Calculated properties

Within r²SCAN+rVV10//rev-vdW-DF2, the reaction Ru(acac)2(CO)2* → Ru(acac)2(CO)* + CO* on Ru(10-15) precovered with 8.9 H per nm² (1.69 nm² cell, acac: acetylacetonate) (remark: the same calculation in rev-vdW-DF2 missed its lab check on clean surfaces' barriers; any barrier to entering the layer is left out) is found to have a transition-state energy referenced to the vapour-phase reactant of -3.21 eV.